Computed values

crystal & space group & case & theory & remark & equilibrium activation energy Q for diffusion via Nb vacancies in the Nb-rich limit, measured from its lowest-energy site [eV] & activation energy for Nb-vacancy-mediated diffusion at equilibrium under N-rich conditions, referenced to the most stable site [eV] \\
\hline
NbN & No. 187 & dissolved Cr, rich limits set by the pure elements or spontaneous vacancies, ignoring other compounds & r²SCAN & this method missed its lab check & 5.90 & 3.24 \\